Simulation summary

With r²SCAN, we obtain for CASN (CaAlSiN₃) (P2₁, monoclinic) a bulk modulus of 182 GPa.

With r²SCAN, we obtain for LaIrZn2 (Cmcm) a bulk modulus of 77 GPa.